Computed values

r2SCAN meta-GGA run on Ti7V6 in R-3m finished: mean atomic volume = 15.5 Å³/atom
r2SCAN meta-GGA run on VNi2Ir8 in C2/m finished: mean atomic volume = 13.5 Å³/atom
r2SCAN meta-GGA run on La3Mg2Au3Al in Amm2 finished: Fermi-level DOS projected onto La 5d orbitals (per eV per La atom) = 1.06, Fermi-level DOS projected onto La 4f orbitals (per eV per La atom) = 0.13, Fermi-level DOS projected onto Au 5d orbitals (per eV per Au atom) = 0.058, Fermi-level DOS projected onto Al 3p orbitals (per eV per Al atom) = 0.64
r2SCAN+SOC run on BaSrMgS3 in Pnma finished: r²SCAN bandgap including SOC = 2.75 eV
r2SCAN meta-GGA run on SrCoZn2Ga in P4/mmm finished: density of electronic states at εF = 0.32 per eV per atom
r2SCAN meta-GGA run on Mg3InGa12 in P4/mmm finished: average volume of magnesium atoms by Bader partitioning = 6.3 Å^3, average volume of indium atoms by Bader partitioning = 21.1 Å^3, average volume of gallium atoms by Bader partitioning = 21.2 Å^3
r2SCAN+U shifted to the HSE06 gap run on Sr2MnTiO6 in Pm-3m finished: static refractive index n(0) = 2.38, high-frequency dielectric constant = 5.68, refractive index at 589 nm = 2.59, energy at which direct absorption first reaches 1 per micrometre = 2.45 eV, calculated excess of the optical onset over the energy gap = 0.50 eV, energy at which direct absorption first reaches 10 per micrometre = 2.84 eV
r2SCAN meta-GGA run on BiAuO3 in Cmcm finished: average volume of bismuth atoms by Bader partitioning = 18.1 Å^3, average volume of gold atoms by Bader partitioning = 18.5 Å^3, average volume of oxygen atoms by Bader partitioning = 13.0 Å^3
r2SCAN+rVV10 run on Rb6ScSe4 in P6_3mc finished: Fermi-level DOS projected onto Sc 3d orbitals (per eV per Sc atom) = 0.20, Fermi-level DOS projected onto Se 4p orbitals (per eV per Se atom) = 0.013
r2SCAN meta-GGA run on CaCuAl in P-62m finished: interband contribution to ε2 at 3 eV = 8.8, interband contribution to ε2 at 5 eV = 3.8
r2SCAN meta-GGA run on NdSm4N5 in I4 finished: average volume of neodymium atoms by Bader partitioning = 17.3 Å^3, average volume of samarium atoms by Bader partitioning = 16.4 Å^3, average volume of nitrogen atoms by Bader partitioning = 16.1 Å^3
HSE06 hybrid DFT run on Mg3CdCl8 in R-3m finished: calculated minimum vertical gap between the valence and conduction bands = 5.66 eV, calculated E_gap with SO coupling = 5.62 eV